| compound | system | theory | remark | result |
|---|---|---|---|---|
| •Ge≡Ge3 defect near the Al$_{2}$O$_{3}$/Ge(001) interface | 0.7 Å into the Ge from interface 1, the upper (001) face of Ge against Al2O3, total charge 0, reaction: Ge• + H2O → Ge-OH + H | r²SCAN+rVV10 | one path at one site in one model; the released atom ends up bonded, not free; the start is hardly a minimum; not checked against measurements | activation energy of the forward reaction 0.01 eV |
| near-interface N dangling bond with two Si back bonds for Si$_{3}$N$_{4}$ on polar-oriented Al$_{0.25}$Ga$_{0.75}$N | 2.7 Å into the amorphous Si3N4 from interface 1, the metal face, (0001), of Al0.25Ga0.75N against Si3N4, total charge 0, reaction: N• + H2 → N-H + H | RPBE | one path at one site in one model; the released atom ends up bonded, not free; not checked against measurements | activation energy of the forward reaction 0.18 eV; barrier height for the reverse reaction 1.50 eV; reaction energy (negative = exothermic) -1.31 eV |
| regular O atom near the a-Al$_{2}$O$_{3}$/a-InGaZnO$_{4}$ interface | 0.4 Å into the amorphous Al2O3 from interface 2, total charge +1, reaction: O-H → H on another O, sought towards the channel's middle | DFT-HSE06 | one path at one site in one model; the start is hardly a minimum; not checked against measurements | activation energy of the forward reaction 0.02 eV; reaction energy (negative = exothermic) -0.86 eV |
| oxygen vacancy near the a-HfO$_{2}$/a-SiO$_{2}$ interface | 1.5 Å into the amorphous SiO2 from interface 1, total charge 0, reaction: the O vacancy + H2 → 2 H on its cations | HISS | one path at one site in one model; the H2 is bound to the site; not checked against measurements | activation energy of the forward reaction 0.17 eV; barrier height for the reverse reaction 0.93 eV; reaction energy (negative = exothermic) -0.76 eV |
| single oxygen vacancy near the interface between (100)-oriented orthorhombic Hf$_{0.5}$Zr$_{0.5}$O$_{2}$ and the amorphous SiO$_{2}$ beneath it | 5.0 Å into the amorphous SiO2 from interface 1, total charge 0, reaction: Si-Si + H2 → Si-H + H-Si | DFT-r2SCAN | one path at one site in one model; may include a change elsewhere in the stack; not checked against measurements | activation energy of the forward reaction 1.99 eV; barrier height for the reverse reaction 2.84 eV; reaction energy (negative = exothermic) -0.85 eV |
| Si2N• center near the Si$_{3}$N$_{4}$/Si(001) interface | 0.1 Å into the Si from interface 2, total charge +1, reaction: N-H → bare N + H in a nearby bond | DFT-r2SCAN | one path at one site in one model; a carrier stays in the bands, so the reacting atoms have another charge; not checked against measurements | activation energy of the forward reaction 2.46 eV |
| a Ga dangling bond (backed by three N) near the interface of SiO2 on the polar faces of Al0.25Ga0.75N | 0.6 Å into the Al0.25Ga0.75N from interface 1, the metal face, (0001), of Al0.25Ga0.75N against SiO2, total charge 0, reaction: among the atoms of Ga• + HF, a step that breaks O-H and forms O-H | r²SCAN+rVV10 | one path at one site in one model; a more direct path may be much lower; more than one step, with one saddle converged; the reactants have a lower arrangement; not checked against measurements | activation energy of the forward reaction 1.00 eV |
| Si_3≡Si• near SiO$_{2}$ on Si$_{0.75}$Ge$_{0.25}$(001) strained to the Si lattice | 0.8 Å into the Si0.75Ge0.25 from interface 2, total charge 0, reaction: Si-H + H′2 → Si-H′ + HH′ | RPBE | one path at one site in one model; the same calculation in HSE06 missed its lab check | activation energy of the forward reaction 2.36 eV; barrier height for the reverse reaction 2.36 eV; reaction energy (negative = exothermic) 0.00 eV |
| near-interface regular Zn–O bond, a-HfO$_{2}$ on a-In$_{3}$GaZn$_{2}$O$_{8}$ | 0.9 Å into the amorphous HfO2 from interface 1, total charge 0, reaction: among the atoms of Zn-O + HF, a step that breaks O-H and Hf-O and forms Zn-O, O-Hf and O-H | DFT-r2SCAN | one path at one site in one model; a more direct path may be much lower; more than one step, with one saddle converged; not checked against measurements | activation energy of the forward reaction 1.18 eV; barrier height for the reverse reaction 1.72 eV |
| regular O atom near the a-Al$_{2}$O$_{3}$/a-In$_{3}$GaZn$_{2}$O$_{8}$ interface | 6.8 Å into the amorphous In3GaZn2O8 from interface 1, total charge +1, reaction: O-H → H on another O, sought towards the channel's middle | DFT-r2SCAN | one path at one site in one model; the start is hardly a minimum; not checked against measurements | activation energy of the forward reaction 0.00 eV |
| a regular Zn-O bond near the interface of amorphous SiO2 on amorphous InGaZnO4 | 0.6 Å into the amorphous SiO2 from interface 1, total charge 0, reaction: Zn-O + H2 → Zn-H + H-O | r²SCAN+rVV10 | one path at one site in one model; not checked against measurements | activation energy of the forward reaction 2.40 eV; barrier height for the reverse reaction 0.31 eV; reaction energy (negative = exothermic) 2.10 eV |
| a Si dangling bond (backed by two Si and one O) near the interface of SiO2 on Si(001) | 1.2 Å into the Si from interface 1, total charge 0, reaction: Si• + NH3 → Si-NH2 + H | r²SCAN+rVV10 | one path at one site in one model; the released atom ends up bonded, not free; an end point may not be fully relaxed; more than one step, with one saddle converged; not checked against measurements | activation energy of the forward reaction 0.37 eV |
| O vacancy near the interface of SiO$_{2}$ on the polar faces of GaN | 0.7 Å into the amorphous SiO2 from interface 1, the Ga face, (0001), of GaN against SiO2, total charge +1, reaction: H in the O vacancy → the vacancy + H on a nearby anion | HISS | one path at one site in one model; not checked against measurements | activation energy of the forward reaction 2.50 eV; barrier height for the reverse reaction 1.82 eV; reaction energy (negative = exothermic) 0.67 eV |
| a regular O atom near the interface of amorphous HfO2 on amorphous InGa3Zn2O8 | 1.4 Å into the amorphous InGa3Zn2O8 from interface 1, total charge +1, reaction: O-H → H on another O, sought towards the channel's middle | DFT-r2SCAN | one path at one site in one model; an end point may not be fully relaxed; not checked against measurements | activation energy of the forward reaction 0.04 eV |
| Ge DB (Ge_2Si back-bonded) near SiO$_{2}$/relaxed Si$_{0.25}$Ge$_{0.75}$(001) | 0.5 Å into the Si0.25Ge0.75 from interface 2, total charge 0, reaction: Ge• + H2 → Ge-H + H | r²SCAN+rVV10 | one path at one site in one model; the released atom ends up bonded, not free; more than one step, with one saddle converged; the same calculation in HSE06 missed its lab check | activation energy of the forward reaction 1.43 eV |
| trivalent carbon defect bonded to three silicon atoms near the interface of SiO$_{2}$ on the polar faces of 4H-SiC | 0.8 Å into the 4H-SiC from interface 2, the C face, (000-1), of 4H-SiC against SiO2, total charge 0, reaction: C• + HF → C-F + H | DFT-HSE06 | one path at one site in one model; not checked against measurements | activation energy of the forward reaction 3.40 eV; barrier height for the reverse reaction 0.83 eV; reaction energy (negative = exothermic) 2.57 eV |
| O vacancy near the interface of Hf$_{0.5}$Zr$_{0.5}$O$_{2}$ on SiO$_{2}$ on Si(001) | 1.1 Å into the amorphous Hf0.5Zr0.5O2 from interface 2, the first interface of SiO2 with Hf0.5Zr0.5O2, total charge +1, reaction: H in the O vacancy → the vacancy + H on a nearby anion | DFT-r2SCAN | one path at one site in one model; not checked against measurements | activation energy of the forward reaction 3.07 eV; barrier height for the reverse reaction 0.45 eV; reaction energy (negative = exothermic) 2.62 eV |
| a Si dangling bond (backed by two Si and one Ge) near the interface of HfO2/SiO2 on Si0.75Ge0.25(001) strained to Si | 0.4 Å into the Si0.75Ge0.25 from interface 1, the upper (001) face of Si0.75Ge0.25 against SiO2, total charge +1, reaction: Si-H + H on an anion → bare Si + H2 | DFT-r2SCAN | one path at one site in one model; the reactants have a lower arrangement; the same calculation in HSE06 missed its lab check | activation energy of the forward reaction 1.05 eV; reaction energy (negative = exothermic) 0.10 eV |
| N dangling bond with three Ga back bonds close to the interface of Al$_{2}$O$_{3}$ on (0001) GaN | 1.0 Å into the GaN from interface 2, the N face, (000-1), of GaN against Al2O3, total charge 0, reaction: N• + H2 → N-H + H | HISS | one path at one site in one model; the start is hardly a minimum; not checked against measurements | activation energy of the forward reaction 0.02 eV; reaction energy (negative = exothermic) -0.49 eV |
| near-interface Si dangling bond (back bonds: 2 N, 1 O) in Si$_{4}$O$_{5}$N$_{2}$ on Si(001) | 1.9 Å into the amorphous Si4O5N2 from interface 1, total charge 0, reaction: Si• + HCl → Si-Cl + H | HISS | one path at one site in one model; an end point may not be fully relaxed; not checked against measurements | activation energy of the forward reaction 0.97 eV; barrier height for the reverse reaction 0.72 eV; reaction energy (negative = exothermic) 0.25 eV |
| SiO$_{2}$ layer on Si$_{0.5}$Ge$_{0.5}$(001) strained to match silicon in-plane | Si dangling bond (backed by two Si and one Ge, a model of the Pb1 centre) near the interface, 1.0 Å into the Si0.5Ge0.5 from interface 1, total charge 0, reaction: Si• + H2 → Si-H + H | DFT-HSE06 | one path at one site in one model; this method missed its lab check | activation energy of the forward reaction 1.22 eV; barrier height for the reverse reaction 0.15 eV; reaction energy (negative = exothermic) 1.06 eV |
| dangling O bond (O bonded to only one Hf) near the amorphous HfO$_{2}$/single-layer WS$_{2}$ interface | 1.4 Å into the amorphous HfO2 from interface 1, total charge 0, reaction: O-H + H′2 → O-H′ + HH′ | HSE06+D3(BJ) | one path at one site in one model; not checked against measurements | activation energy of the forward reaction 1.63 eV; barrier height for the reverse reaction 1.56 eV; reaction energy (negative = exothermic) 0.07 eV |
| Si dangling bond with two Si and one O back bonds near the interface of Si(001) with a HfO$_{2}$/SiO$_{2}$ stack | 0.5 Å into the Si from interface 4, the lower (001) face of Si against SiO2, total charge 0, reaction: Si-H + H2S → Si-SH + H2 | RPBE | one path at one site in one model; not checked against measurements | activation energy of the forward reaction 1.49 eV |
| Ga DB backed by three As atoms near the GaAs(110)/HfO$_{2}$ interface | 1.0 Å into the GaAs from interface 1, the upper (110) face of GaAs against HfO2, total charge 0, reaction: Ga• + H2 → Ga-H + H | RPBE | one path at one site in one model; the H2 is bound to the site; the released atom ends up bonded, not free; not checked against measurements | activation energy of the forward reaction 0.70 eV |
| a Si dangling bond (backed by three Si) near the interface of Si2N2O on Si(001) | 1.0 Å into the Si from interface 2, total charge 0, reaction: Si-H → bare Si + H in a nearby bond | DFT-HSE06 | one path at one site in one model; this method missed its lab check | activation energy of the forward reaction 2.43 eV; barrier height for the reverse reaction 0.56 eV; reaction energy (negative = exothermic) 1.87 eV |
| ordinary bond between two Ge atoms close to where nitrided GeO$_{2}$ meets the (001) face of germanium | 1.1 Å into the Ge from interface 2, total charge 0, reaction: among the atoms of Ge-Ge + H2O, a step that breaks Ge-Ge and O-H and forms Ge-H and Ge-H | RPBE | one path at one site in one model; a more direct path may be much lower; not checked against measurements | activation energy of the forward reaction 2.04 eV; barrier height for the reverse reaction 1.07 eV |
| AsGaIn≡As• near Al$_{2}$O$_{3}$ on As-terminated In$_{0.5}$Ga$_{0.5}$As(001) | 1.4 Å into the In0.5Ga0.5As from interface 2, the lower As-terminated (001) face of In0.5Ga0.5As against Al2O3, total charge 0, reaction: among the atoms of As• + HCl, a step that breaks As-H and forms As-H | DFT-r2SCAN | one path at one site in one model; a more direct path may be much lower; not checked against measurements | activation energy of the forward reaction 1.49 eV; barrier height for the reverse reaction 1.61 eV |
| a regular Ga-O bond near the interface of Al2O3 on Ga-terminated GaAs(001) | 0.6 Å into the amorphous Al2O3 from interface 1, the upper cation-terminated (001) face of GaAs against Al2O3, total charge 0, reaction: Ga-O + H2 → Ga-H + H-O | DFT-HSE06 | one path at one site in one model; not checked against measurements | activation energy of the forward reaction 0.94 eV; barrier height for the reverse reaction 0.50 eV; reaction energy (negative = exothermic) 0.44 eV |
| N vacancy near the interface of Si$_{3}$N$_{4}$ on the polar faces of GaN | 1.4 Å into the amorphous Si3N4 from interface 2, the N face, (000-1), of GaN against Si3N4, total charge +1, reaction: the N vacancy + H2 → 2 H on its cations | HISS | one path at one site in one model; the bonds that change differ from those named; the reactants have a lower arrangement; not checked against measurements | activation energy of the forward reaction 0.80 eV; reaction energy (negative = exothermic) -0.58 eV |
| a Si dangling bond (backed by one Ge, one O and one Si) near the interface of HfO2/SiO2 on Si0.5Ge0.5(001) strained to Si | 0.7 Å into the Si0.5Ge0.5 from interface 1, the upper (001) face of Si0.5Ge0.5 against SiO2, total charge 0, reaction: Si• + H2O → Si-OH + H | HISS | one path at one site in one model; the molecule starts bonded to another atom; the released atom ends up bonded, not free; not checked against measurements | activation energy of the forward reaction 2.25 eV |
| near-interface regular In–O bond, a-HfO$_{2}$ on a-InGaZn$_{4}$O$_{7}$ | 0.7 Å into the amorphous InGaZn4O7 from interface 2, total charge 0, reaction: among the atoms of In-O + HF, a step that breaks Ga-F, Zn-O, Zn-O, Zn-O, O-Hf, Hf-O, Hf-O and O-H and forms Zn-F, Zn-O, Zn-O, O-Hf, O-Hf, Hf-O, Hf-O and O-H | DFT-HSE06 | one path at one site in one model; a more direct path may be much lower; an end point may not be fully relaxed; may include a change elsewhere in the stack; more than one step, with one saddle converged; not checked against measurements | activation energy of the forward reaction 1.04 eV; barrier height for the reverse reaction 0.89 eV |
| an O vacancy near the interface of amorphous Al2O3 on monolayer MoS2 | 1.5 Å into the amorphous Al2O3 from interface 1, total charge +1, reaction: H in the O vacancy → the vacancy + H on a nearby anion | r²SCAN+rVV10 | one path at one site in one model; not checked against measurements | activation energy of the forward reaction 2.56 eV; barrier height for the reverse reaction 1.29 eV; reaction energy (negative = exothermic) 1.27 eV |